First-principles data

1. polar orthorhombic (Pca21) Hf0.5Zr0.5O2 with Ba on 3.12% of the cation sites and compensating vacancies on 1.56% of the O sites, (001) film at +3% biaxial strain, one quasi-random Zr16Hf15BaO63 cell, single domain, axis 1 the long one and 3 along the polarization as counted from fluorite: r2SCAN+rVV10 (remark: not checked against measurements) piezoelectric constant e$_{33}$ -2.91 C/m2, piezoelectric constant e$_{31}$ -5.07 C/m2, piezoelectric constant e$_{32}$ -3.02 C/m2, piezoelectric constant e$_{15}$ -0.89 C/m2, piezoelectric constant e$_{24}$ 0.11 C/m2
2. polar orthorhombic (Pca21) ZrO2 with Yb on 6.25% of the cation sites and compensating vacancies on 1.56% of the O sites, stress-free, one quasi-random Zr30Yb2O63 cell, single domain, axis 1 the long one and 3 along the polarization as counted from fluorite: DFT (LDA) (remark: not checked against measurements) piezoelectric constant e$_{33}$ -1.57 C/m2, piezoelectric constant e$_{31}$ -0.72 C/m2, piezoelectric constant e$_{32}$ -1.58 C/m2, piezoelectric constant e$_{15}$ -0.08 C/m2, piezoelectric constant e$_{24}$ 0.77 C/m2
3. Hf$_{0.5}$Zr$_{0.5}$O$_{2}$ in the polar orthorhombic (Pca2₁) phase with anion-site N (9.38%) and compensating vacancies on 4.69% of the O sites, no applied stress, random alloy modelled by one Hf$_{16}$Zr$_{16}$O$_{55}$N$_{6}$ SQS, single-domain, axis convention: 1 the longest axis, 3 parallel to P on the fluorite-referenced branch: DFT-PBEsol (remark: not checked against measurements; a more distorted form of the stress-free polar phase is lower) piezoelectric constant e$_{33}$ -0.78 C/m2, piezoelectric constant e$_{31}$ -0.28 C/m2, piezoelectric constant e$_{32}$ -0.90 C/m2, piezoelectric constant e$_{15}$ 0.03 C/m2, piezoelectric constant e$_{24}$ 0.63 C/m2
4. polar orthorhombic (Pca21) Hf0.5Zr0.5O2 with Sc on 6.25% of the cation sites and Ta on 6.25% of the cation sites, stress-free, one quasi-random Hf14Zr14Sc2Ta2O64 cell, single domain, axis 1 the long one and 3 along the polarization as counted from fluorite: r2SCAN+rVV10 (remark: not checked against measurements) piezoelectric constant e$_{33}$ -1.50 C/m2, piezoelectric constant e$_{31}$ -1.75 C/m2, piezoelectric constant e$_{32}$ -1.65 C/m2, piezoelectric constant e$_{15}$ -0.28 C/m2, piezoelectric constant e$_{24}$ 0.68 C/m2
5. Y,Ta-codoped polar orthorhombic HfO$_{2}$ (Pca2₁) with 6.25% Y and 6.25% Ta on the cation sites, one Hf$_{28}$Y$_{2}$Ta$_{2}$O$_{64}$ quasi-random supercell as a single-domain (001) film, equibiaxial strain of 0%, Voigt axes set with 1 on the long axis and 3 on the polarization vector counted from the fluorite structure: r2SCAN+rVV10 (remark: not checked against measurements) piezoelectric constant e$_{33}$ -1.43 C/m2, piezoelectric constant e$_{31}$ -1.63 C/m2, piezoelectric constant e$_{32}$ -1.45 C/m2, piezoelectric constant e$_{15}$ -0.22 C/m2, piezoelectric constant e$_{24}$ 0.67 C/m2
6. polar o-HfO$_{2}$ with 12.5% of the cations replaced by Ce, one Hf$_{28}$Ce$_{4}$O$_{64}$ quasi-random supercell as a single-domain (001) film, equibiaxial strain of 0%, Voigt axes set with 1 on the long axis and 3 on the polarization vector counted from the fluorite structure: DFT (LDA) (remark: not checked against measurements) piezoelectric constant e$_{33}$ -1.58 C/m2, piezoelectric constant e$_{31}$ -1.08 C/m2, piezoelectric constant e$_{32}$ -1.24 C/m2, piezoelectric constant e$_{15}$ -0.07 C/m2, piezoelectric constant e$_{24}$ 0.72 C/m2
7. La,Ta-codoped polar orthorhombic Hf$_{0.5}$Zr$_{0.5}$O$_{2}$ (Pca2₁) with 6.25% La and 6.25% Ta on the cation sites, no applied stress, random alloy modelled by one Hf$_{14}$Zr$_{14}$La$_{2}$Ta$_{2}$O$_{64}$ SQS, single-domain, axis convention: 1 the longest axis, 3 parallel to P on the fluorite-referenced branch: r2SCAN+rVV10 (remark: not checked against measurements) piezoelectric constant e$_{33}$ -1.72 C/m2, piezoelectric constant e$_{31}$ -1.89 C/m2, piezoelectric constant e$_{32}$ -1.64 C/m2, piezoelectric constant e$_{15}$ -0.27 C/m2, piezoelectric constant e$_{24}$ 0.71 C/m2
8. wz-GaN:Be,Ge with 8.33% Be and 8.33% Ge as percentages of all cation sites, σ = 0, monodomain, single SQS configuration, Ga$_{40}$Be$_{4}$Ge$_{4}$N$_{48}$: DFT (LDA) (remark: not checked against measurements) piezoelectric constant e$_{33}$ 0.72 C/m2, piezoelectric constant e$_{31}$ -0.44 C/m2, piezoelectric constant e$_{15}$ -0.29 C/m2, e31,f -0.61 C/m2